Calculated properties

Within r2SCAN meta-GGA, Tl2Cu2HfS4 in C2/m is found to have a principal component of the electric field gradient at the hafnium site of 6.27 ×10²¹ V/m², an EFG asymmetry parameter η at the Hf site of 0.93, a Hf quadrupolar coupling magnitude of 511 MHz and a highest ν_NQR(Hf) of 99.2 MHz.

Ba2GdCmO6 in Fm-3m was studied in r2SCAN meta-GGA, where its principal component of the electric field gradient at the barium site equals -1.19 ×10²¹ V/m², its EFG asymmetry parameter η at the Ba site equals 0.00, its Ba quadrupolar coupling magnitude equals 6.80 MHz, its highest ν_NQR(Ba) equals 3.40 MHz, its principal component of the electric field gradient at the gadolinium site equals 5.90 ×10²¹ V/m² and its EFG asymmetry parameter η at the Gd site equals 0.00.

Within r²SCAN+rVV10, LiCa2CeTe4 in P2/m is found to have a principal component of the electric field gradient at the lithium site of 0.018 ×10²¹ V/m², an EFG asymmetry parameter η at the Li site of 0.26, a Li quadrupolar coupling magnitude of 0.017 MHz and a highest ν_NQR(Li) of 0.009 MHz.

AcNBr in C2/m was studied in r²SCAN+rVV10, where its principal component of the electric field gradient at the actinium site equals -21.4 ×10²¹ V/m², its EFG asymmetry parameter η at the Ac site equals 0.48, its principal component of the electric field gradient at the nitrogen site equals 7.08 ×10²¹ V/m², its EFG asymmetry parameter η at the N site equals 0.06, its N quadrupolar coupling magnitude equals 3.50 MHz and its highest ν_NQR(N) equals 2.68 MHz.